Ni9BC4N (P3m1) was studied in r2SCAN, where its V/N equals 10 Å3/atom.
Within PBEsol, Cu2SeS (No. 122) is found to have a V/N of 18 Å3/atom.
Ta2AlC MAX phase was studied in r2SCAN, where its V/N equals 14 Å3/atom.
ScVO3 (No. 62) was studied in HSE06, where its V/N equals 10 Å3/atom.
Within r²SCAN+rVV10, Cs2AgYCl6 (No. 225) is found to have a V/N of 30 Å3/atom.
Within r²SCAN+rVV10, KHC2O (P1) is found to have a V/N of 12 Å3/atom.
Co2WAl (Fm-3m) was studied in r2SCAN, where its V/N equals 13 Å3/atom.
garnet-type Sr3Cr2Ge3O12 was studied in r²SCAN+rVV10, where its V/N equals 12 Å3/atom.
Rb5Gd2Sc3O10 (No. 13) was studied in r²SCAN+rVV10, where its V/N equals 16 Å3/atom.
SrNiSi (P213) was studied in r2SCAN, where its V/N equals 21 Å3/atom.
Within r²SCAN+rVV10, B3 BeTe is found to have a V/N of 23 Å3/atom.
BaLaW2ON5 (No. 8) was studied in r2SCAN, where its V/N equals 14 Å3/atom.
Cd2Zn3O5 (No. 33) was studied in r2SCAN, where its V/N equals 13 Å3/atom.
Ni3CuGa6 (No. 156) was studied in r2SCAN, where its V/N equals 14 Å3/atom.
Within r²SCAN+rVV10, K3CaY3Sc6Ni6Bi8Se3 (No. 156) is found to have a V/N of 26 Å3/atom.
Pt8Ge (I4/mmm) was studied in r2SCAN, where its V/N equals 15 Å3/atom.